Calculated properties

Task: estimate the PBEsol on HSE06 bands+SOC result for MgZn2Se2Te [P3m1].
Answer: isotropic average of the electron mobility at T = 300 K 612.6 cm²/Vs, electron mobility (⊥ c, 300 K) 610.0 cm²/Vs, electron mobility parallel to c at 300 K 617.7 cm²/Vs, hole mobility at 300 K averaged over x, y and z 40.95 cm²/Vs, 300 K ab-plane hole mobility μh 61.12 cm²/Vs and μh (∥ c, 300 K) 0.622 cm²/Vs

Q: What does PBEsol on HSE06 bands+SOC give for GaAlAsSb [Pmm2]?
A: The isotropic average of the electron mobility at T = 300 K is 2041 cm²/Vs, the average electron mobility μe parallel to the strain plane at 300 K is 1844 cm²/Vs, the μn (300 K, normal to strain plane) is 2435 cm²/Vs, the hole mobility at 300 K averaged over x, y and z is 663.8 cm²/Vs, the μp (∥ strained plane, avg., 300 K) is 748.0 cm²/Vs and the μh,⊥ (⊥ to strained plane, T = 300 K) is 495.3 cm²/Vs.

When Se (P3121) is measured, the electron mobility is 2 cm²/(V s) (293 K) and the hole mobility is 5 cm²/(V s) (trigonal, approximate value).
Q: What does PBEsol on HSE06 bands+SOC give for trigonal Se?
A: The isotropic average of the electron mobility at T = 300 K is 292.9 cm²/Vs, the electron mobility (⊥ c, 300 K) is 194.4 cm²/Vs, the electron mobility parallel to c at 300 K is 490.1 cm²/Vs, the average electron mobility μe parallel to the strain plane at 300 K is 194.4 cm²/Vs, the μn (300 K, normal to strain plane) is 490.1 cm²/Vs and the hole mobility at 300 K averaged over x, y and z is 47.62 cm²/Vs.

Experimentally, GaN (F-43m) has an electron mobility of 760 cm²/(V s) (β, 300 K, Hall mobility, relatively pure samples) and a hole mobility of 350 cm²/(V s) (zincblende, 300 K, p-type, acceptor concentration 1e13 cm-3).
Q: What does PBEsol on HSE06 bands+SOC give for β-GaN?
A: The isotropic average of the electron mobility at T = 300 K is 2072 cm²/Vs, the electron mobility parallel to the applied stress at 300 K is 2072 cm²/Vs, the electron mobility μe at 300 K averaged over directions normal to the stress axis is 2072 cm²/Vs, the hole mobility at 300 K averaged over x, y and z is 92.67 cm²/Vs, the μp (∥ stress, 300 K) is 92.67 cm²/Vs and the average hole mobility perpendicular to the stress at 300 K is 92.67 cm²/Vs.